{"formula": "gas-phase oxidative addition Rh(acac)(CO) + N2H4 → Rh(acac)(NH2)2(CO)", "case": "acac: acetylacetonate", "xc": "transition-state theory with Eckart tunneling on PBE0-D3(BJ)//ωB97X-D3(BJ)", "remark": "the same calculation in ωB97M-V missed its lab check on rates; spin-contaminated; may be far slower at low pressure", "log10 k at 100 °C (high-pressure limit, k in cm³ molecule⁻¹ s⁻¹)": -20.0, "log10 k at 200 °C (high-pressure limit, k in cm³ molecule⁻¹ s⁻¹)": -18.8, "log10 k at 300 °C (high-pressure limit, k in cm³ molecule⁻¹ s⁻¹)": -18.0, "log10 k at 400 °C (high-pressure limit, k in cm³ molecule⁻¹ s⁻¹)": -17.4}
{"formula": "amorphous In-Ga-Zn oxide (In:Ga:Zn = 5:1:6)", "case": "In atom (with a share of the trapped electrons; neighbours O at 2.15, 2.19, 2.30 and 2.46 Å; nearest metal Zn at 2.64 Å; 4.89 Å from the defect) at interstitial H (charge -1; as a hydroxyl; nearest metals Zn at 2.1 Å, In at 2.4 Å, Zn at 2.5 Å, Zn at 2.6 Å and Zn at 2.9 Å)", "xc": "HSE06 ΔSCF on r²SCAN geometries", "remark": "not checked against measurements; a learned potential made the glass; the structure isn't a minimum in HSE06; it may ionize in a larger cell; metals trap two of the electrons, and in HSE06 such forms are almost never as stable as charge +1; includes a lasting rearrangement of the glass; without the cell's charged background, about 0.2 eV higher per unit of positive charge", "core-electron binding energy shift ΔCEBE of In 3d from the In mean in the defect-free film [eV]": -0.69}
{"formula": "NH2 on clean Ir(111)", "case": "coverage 0.98 per nm², intact", "xc": "RPBE", "length of the shortest adsorbate-to-surface N-Ir bond [Å]": 2.11}
{"formula": "gas-phase reaction PH2(OEt) → PH2(OH) + C2H4", "xc": "ωB97M(2)//PBE0-D3(BJ)", "remark": "not checked against measurements", "298 K reaction enthalpy [kJ/mol]": 74.4}
{"formula": "silicon-I", "case": "(N_i–H_i) defect complex, charge 0, C1 symmetry, local vibrational mode: the highest of 4, mainly a stretch of N-H", "xc": "RPBE at r²SCAN's lattice", "remark": "the structure may be metastable in r2SCAN", "harmonic wavenumber for a supercell of 64 lattice sites with single-k-point sampling [cm⁻¹]": 3305}
{"formula": "isolated O⁰–Sb⁰ atom pair", "case": "lowest electronic state found, relative to the separate atoms", "xc": "scalar-relativistic CCSD(T)", "remark": "not checked against measurements", "potential energy of interaction with the atoms 0.5 Å apart [eV]": 836.4, "potential energy of interaction with the atoms 0.6 Å apart [eV]": 470.7, "potential energy of interaction with the atoms 0.7 Å apart [eV]": 278.2, "potential energy of interaction with the atoms 0.8 Å apart [eV]": 172.0, "potential energy of interaction with the atoms 0.9 Å apart [eV]": 109.3, "potential energy of interaction with the atoms 1 Å apart [eV]": 68.45}
{"formula": "gas-phase dissociative ionization e⁻ + TeH(OSiMe3) → Te(OSiMe3) + H⁺ + 2 e⁻", "xc": "r²SCAN-D4//ωB97X-D3(BJ)", "remark": "not checked against measurements", "0 K thermochemical threshold energy [eV]": 16.14}
{"formula": "non-crystalline In-Zn oxide of metal composition In:Zn = 5:1", "case": "12 Zn atoms, defect-free, quenched sample 2", "xc": "r2SCAN", "remark": "not checked against measurements; a learned potential made the glass", "standard deviation of the initial-state Zn 1s core-level shift across atoms [eV]": 0.18, "min. Zn 1s ΔE_B (initial state, vs. mean) [eV]": -0.34, "highest initial-state Zn 1s core-level shift (CLS) with respect to the atoms' mean binding energy [eV]": 0.40}